Simulation summary

r2SCAN gives interstitial H atom in the vicinity of the a-HfO₂/a-In₂O₃ interface (6.8 Å into the amorphous In2O3 from interface 2, bonded to 1 O at charge +1, bonded to 2 In at charge -1) (remark: one site in one model; shallow levels aren't counted) a stable charge across the gap of amorphous In2O3 of 1 e.